Calculated properties

## tetragonal Zn$_2$FeMnY$_4$C$_2$ (I4/mmm, No. 139)
HSE06 hybrid DFT results
remark: doubtful: the cell and its end members may not have kept one structure
formation energy referenced to the P4/mmm phases of Y$_2$FeZnC and Y$_2$MnZnC: -91.77 meV per atom